We ran HSE06 on AlCoF5 (C2/m) and found that its calculated band gap is 5.17 eV.

We ran r2SCAN on Al6AuNiY2 (P4mm) and found that its field gradient Vzz (Ni) is 1.25 ×10²¹ V/m², its field gradient's asymmetry (Ni) is 0.00, its quadrupole coupling size (Ni) is 4.88 MHz and its highest NQR line (Ni) is 2.44 MHz.

We ran r2SCAN on Y2Ni2SiC (Immm) and found that its states at the Fermi level is 0.76 per eV per atom.

We ran r2SCAN on AuMn4Ti5 (P4/mmm) and found that its density is 7.65 g/cm³.

We ran r2SCAN+rVV10 on S3SeSr4 (P4/mmm) and found that its electrons per atom (filled shells, Se 4p) is 5.5, its band centre from the valence band top (filled shells, Se 4p) is -1.11 eV, its electrons per atom (filled shells, S 3p) is 5.5 and its band centre from the valence band top (filled shells, S 3p) is -1.19 eV.

When H3KNa2 (P-3m1) is calculated with r2SCAN, the mean electron mass is 0.54 m_e.

We ran r2SCAN+rVV10 shifted to the HSE06 gap on Li3PuTe6Y2 (C2/m) and found that its calculated onset above band gap is 0.42 eV, its onset of direct absorption at 10 per μm is 2.86 eV, its direct absorption at 589 nm is 4.4 per μm and its efficiency of an ideal solar cell 0.5 μm thick by direct absorption is 18.5 %.

We ran r2SCAN on BaIrO6Tl2 (Pmn2_1) and found that its site moments (Ir) is 0.56 μB.

We ran r2SCAN on alpha-zinc pyrophosphate (C2/c) and found that its mean Bader charge (Zn) is 1.46 e, its mean Bader charge (P) is 3.89 e and its mean Bader charge (O) is -1.53 e.

We ran r2SCAN on Ba2RhPtIn4 (Amm2) and found that its interband ε2 (0.5 eV) is 47, its interband ε2 (0.75 eV) is 42, its interband ε2 (1 eV) is 27, its interband ε2 (1.25 eV) is 27, its interband ε2 (1.5 eV) is 18 and its interband ε2 (2 eV) is 14.

We ran r2SCAN on Ti6SnBi (Amm2) and found that its states at the Fermi level is 0.57 per eV per atom.

We ran r2SCAN on ScZr (Pmmn) and found that its interband ε2 (3 eV) is 14 and its interband ε2 (5 eV) is 6.1.